Simulation summary

When H_i defect in amorphous In-Ga-Zn oxide, cation ratio In:Ga:Zn = 1:1:4 (156-atom sample no. 2, Fermi level at the conduction band minimum, against ½H2) is calculated with HISS (remark: a learned potential made the glass; not checked against measurements; includes a lasting rearrangement of the glass), the formation energy at the energetically preferred site for a hydroxyl beside a pair of trapped electrons, net charge -1 is 0.06 eV.

When an O vacancy in amorphous In-Ga-Zn oxide (In:Ga:Zn = 5:1:6) (162-atom sample no. 2, Fermi level at the conduction band minimum, against ½O2) is calculated with HSE06 (relaxed in HSE06) (remark: a learned potential made the glass; not checked against measurements; corrected for the glass's own relaxation), the formation energy of the energetically most favourable site, charge +2 is 1.55 eV.

We ran HSE06 (relaxed in HSE06) on interstitial H in amorphous In-Ga-Zn oxide (In:Ga:Zn = 1:4:1) (174-atom sample no. 6, Fermi level at the conduction band minimum, against ½H2) (remark: a learned potential made the glass; not checked against measurements) and found that its formation energy of the energetically most favourable site, charge +1 is -0.66 eV and its formation energy E_f at the most favorable site for charge -1, with the -1 state restricted to the hydride is 0.02 eV.

We ran HSE06 (relaxed in HSE06) on low-density a-InGaZnO4 (5.53 g/cm³) with interstitial H (168-atom sample no. 7, Fermi level at the conduction band minimum, against ½H2) (remark: a learned potential made the glass; not checked against measurements) and found that its formation energy of the energetically most favourable site, charge +1 is -0.94 eV and its formation energy E_f at the most favorable site for charge -1, with the -1 state restricted to the hydride is 0.07 eV.

We ran HISS on H_i defect in amorphous In-Zn oxide, cation ratio In:Zn = 2:1 (168-atom sample no. 7, Fermi level at the conduction band minimum, against ½H2) (remark: a learned potential made the glass; not checked against measurements) and found that its formation energy of the energetically most favourable site, charge +1 is -1.02 eV and its formation energy E_f at the most favorable site for charge -1, with the -1 state restricted to the hydride is 0.32 eV.

We ran DFT-r2SCAN on an O vacancy in amorphous In-Ga-Zn oxide (In:Ga:Zn = 1:3:2) (168-atom sample no. 7, Fermi level at the conduction band minimum, against ½O2) (remark: a learned potential made the glass; not checked against measurements) and found that its formation energy of the energetically most favourable site, charge +2 is 2.99 eV and its formation energy of the energetically most favourable site, charge 0 is 2.48 eV.

We ran DD-PBE0 on H_i defect in amorphous In-Zn oxide, cation ratio In:Zn = 1:3 (mean over samples, Fermi level at the conduction band minimum, against ½H2) (remark: a learned potential made the glass; not checked against measurements) and found that its formation energy of the energetically most favourable site, charge +1 is -1.05 eV and its formation energy E_f at the most favorable site for charge -1, with the -1 state restricted to the hydride is 0.72 eV.

When an O vacancy in amorphous In-Ga-Zn oxide (In:Ga:Zn = 3:1:1) (168-atom sample no. 1, Fermi level at the conduction band minimum, against ½O2) is calculated with DD-PBE0 (remark: a learned potential made the glass; not checked against measurements), the formation energy of the energetically most favourable site, charge +2 is 2.34 eV and the formation energy of the energetically most favourable site, charge 0 is 2.55 eV.

When H_i defect in amorphous In-Ga-Zn oxide, cation ratio In:Ga:Zn = 2:3:1 (174-atom sample no. 6, Fermi level at the conduction band minimum, against ½H2) is calculated with HISS (remark: a learned potential made the glass; not checked against measurements), the formation energy of the energetically most favourable site, charge +1 is -0.50 eV and the formation energy E_f at the most favorable site for charge -1, with the -1 state restricted to the hydride is -0.21 eV.

We ran HISS on interstitial H in amorphous Ga-Zn oxide (Ga:Zn = 2:1) (mean over samples, Fermi level at the conduction band minimum, against ½H2) (remark: a learned potential made the glass; not checked against measurements) and found that its formation energy of the energetically most favourable site, charge +1 is -0.07 eV and its formation energy E_f at the most favorable site for charge -1, with the -1 state restricted to the hydride is -0.34 eV.

We ran DFT-r2SCAN on an O vacancy in amorphous In-Zn oxide (In:Zn = 1:2) (156-atom sample no. 5, Fermi level at the conduction band minimum, against ½O2) (remark: a learned potential made the glass; not checked against measurements; the neutral vacancy may ionise in a larger cell) and found that its formation energy of the energetically most favourable site, charge 0 is 2.49 eV.

When H_i defect in amorphous In-Ga oxide, cation ratio In:Ga = 2:1 (180-atom sample no. 1, Fermi level at the conduction band minimum, against ½H2) is calculated with DD-PBE0 (remark: a learned potential made the glass; not checked against measurements), the formation energy of the energetically most favourable site, charge +1 is -1.00 eV, the formation energy E_f at the most favorable site for charge -1, with the -1 state restricted to the hydride is 0.77 eV and the formation energy at the energetically preferred site for a hydroxyl beside a pair of trapped electrons, net charge -1 is -0.10 eV.